Calculated properties

[r2SCAN] Ti₃₃AlN₃₆ (space group P4mm): formation energy = -1.8 eV/atom
[r2SCAN] Ta₃Ti₉NaC₈O₆ (space group P31m): formation energy = -1.7 eV/atom
[r2SCAN] K5Au3Hf4O12 (space group P-62m): formation energy = -2.5 eV/atom
[r2SCAN] Y2Ni2O7 (space group Imma): formation energy = -2.2 eV/atom
[r2SCAN] CdSc₂YN (space group P4/mmm): formation energy = -1.1 eV/atom
[r2SCAN] MgGa₃Ru₄B₈O₂₄ (space group R-3): formation energy = -2.1 eV/atom
[r2SCAN] Pb₃Ni (space group Pnma): formation energy = 0.0 eV/atom
[r2SCAN] V2B (space group I4/mcm): formation energy = -0.6 eV/atom
[r2SCAN] Tb₂TeS₂ (space group Immm): formation energy = -2.2 eV/atom
[r2SCAN+rVV10] orthorhombic Ga2Se3 (space group Imm2): formation energy = -0.7 eV/atom; vs experimental value: Ga2Se3 (cubic, F-43m): formation enthalpy -408.8 kJ/mol, or -0.8474 eV/atom (298 K)
[PBE0] PtMg₇Ca₂₄O₃₂ (space group C2/m): formation energy = -2.8 eV/atom
[r2SCAN+rVV10] ReNbO₆ (space group P-1): formation energy = -2.1 eV/atom
[r2SCAN] SrTi15C12O6 (space group P-31m): formation energy = -1.7 eV/atom
[r2SCAN+rVV10] NdCoGe (space group P4/nmm): formation energy = -0.6 eV/atom
[r2SCAN] chalcopyrite CuAlS2 (space group I-42d): formation energy = -1.0 eV/atom
[r2SCAN] Cs₂HgRuC₆N₆ (space group Fm-3m): formation energy = -0.1 eV/atom